Calculated properties

Pb2CdSTe2 (P-3m1)
functional: hybrid DFT (HSE06)
atomic volume: 29.5 Å3/atom